Computed values

hybrid DFT (HSE06) predicts that an antimony substitutional on silicon in sinoite (Si2ON2) has a minimum Sb–N interatomic distance in charge state -3 of 2.13 Å, a distance of the Sb atom from the lattice site, charge -3 of 0.81 Å, a minimum Sb–O interatomic distance in charge state -5 of 2.17 Å and a distance of the Sb atom from the lattice site, charge -5 of 1.76 Å.

DD-RSH-CAM gives Sb on Si's site in β-Si3N4 [P63/m] a minimum Sb–N interatomic distance in charge state +1 of 1.91 Å, a distance of the Sb atom from the lattice site, charge +1 of 0.08 Å, a minimum Sb–N interatomic distance in charge state -1 of 2.02 Å, a distance of the Sb atom from the lattice site, charge -1 of 1.67 Å, a minimum Sb–N interatomic distance in charge state -2 of 2.05 Å and a distance of the Sb atom from the lattice site, charge -2 of 1.85 Å.